Q: What does r2SCAN give for PdSe in P42/mbc?
A: The shear modulus μ is 25 GPa and the elastic modulus is 68 GPa.

Q: What does r2SCAN+rVV10 give for a (1 5 0)-oriented Bi2Ca surface in Cmcm?
A: The surface energy is 0.63 J m⁻².